Simulation summary

Calculations on RbH2BrF8 (C2/m, No. 12) with hybrid DFT (HSE06) yield a theoretical minimum direct band gap of 5.10 eV, a theoretical SOC-corrected band gap of 4.92 eV and a theoretical minimum direct band gap with spin-orbit coupling of 4.96 eV.
Calculations on FeInO2Cl2 (Pmm2, No. 25) with hybrid DFT (HSE06) yield a theoretical minimum direct band gap of 3.46 eV.
With DFT (r2SCAN), we obtain for Na4Be(NH2)6 (Fdd2, No. 43) a theoretical minimum direct band gap of 2.76 eV.
Calculations on ScCrAsO6 (P42nm, No. 102) with r²SCAN+U yield a theoretical minimum direct band gap of 0.35 eV.